DFT results

Crystal & Symmetry & System & Theory & Remark & Result \\
\hline
CoNi3 & Imm2 & (100) surface, 7.3 Å film & r²SCAN & - & density of states within about 0.2 eV of the Fermi energy 0.981 states/eV per atom; spin polarization around the Fermi energy -68.55 %; largest local magnetic moment (spin contribution) 2.161 Bohr magnetons \\
beta-WP2 & - & (1 0 0) facet, film thickness 4.7 Å & r²SCAN & doubtful & density of states within about 0.2 eV of the Fermi energy 0.578 states/eV per atom \\
Zr-Ag-Zn compound Zr2Ag4Zn3 & Fmmm & (0 0 1) facet, film thickness 6.7 Å & TASK & - & density of states within about 0.2 eV of the Fermi energy 0.686 states/eV per atom \\
titanium vanadium germanide TiVGe & P4/nmm & (1 0 1) facet, film thickness 9.5 Å & HSE06 & - & density of states within about 0.2 eV of the Fermi energy 0.624 states/eV per atom \\
Ta-W-Mo compound Ta3WMo2 & P4/mmm & (1 0 1) facet, film thickness 12.1 Å & r²SCAN & - & density of states within about 0.2 eV of the Fermi energy 0.854 states/eV per atom \\
Sc-Ru-Pd compound Sc3RuPd2 & P4/mmm & - & AM05 & - & density of states within about 0.2 eV of the Fermi energy 0.538 states/eV per atom \\
indium aluminum sulfide InAlS2 & C2/m & - & HLE17 & - & density of states within about 0.2 eV of the Fermi energy 0.067 states/eV per atom \\
Mg-Ga-Al compound Mg2GaAl2 & P2/m & (0 0 1) facet, film thickness 20.7 Å & MS-B86bl & - & density of states within about 0.2 eV of the Fermi energy 0.418 states/eV per atom \\
CsCl-type CaHg & Pm-3m & (110) surface, 10.5 Å film & r²SCAN & - & density of states within about 0.2 eV of the Fermi energy 0.666 states/eV per atom \\
Sr-Ga compound Sr3Ga4 & Immm & (0 1 0) facet, film thickness 7.1 Å & HSE06 & - & density of states within about 0.2 eV of the Fermi energy 0.574 states/eV per atom \\
Ta-Co-In compound TaCo2In & Fm-3m & (1 1 0) facet, film thickness 6.4 Å & r²SCAN & - & density of states within about 0.2 eV of the Fermi energy 0.738 states/eV per atom; spin polarization around the Fermi energy -2.12 %; largest local magnetic moment (spin contribution) 1.409 Bohr magnetons \\
Ag-Ga-Al compound Ag2GaAl4 & R-3m & (11-20) facet, film thickness 7.5 Å & PBEsol & doubtful & density of states within about 0.2 eV of the Fermi energy 0.308 states/eV per atom \\